Calculated properties

DFT (LDA) gives ordered In$_{0.5}$Ga$_{0.5}$P$_{0.5}$Sb$_{0.5}$ (No. 156) (-2.4% biaxial strain in the (0001) plane) a calculated band-gap energy of 0.00 eV. DFT (r2SCAN) predicts that La$_{2}$AlNiO$_{6}$ (No. 123) (+1% biaxial strain in the (001) plane, other dimensions held) (remark: doubtful) has a DOS within ~0.2 eV of E$_{F}$ of 0.122 states/eV per atom, a DOS spin polarization near E$_{F}$ of -3.30 % and a largest single-site spin moment (m$_{max}$) of 0.611 μB.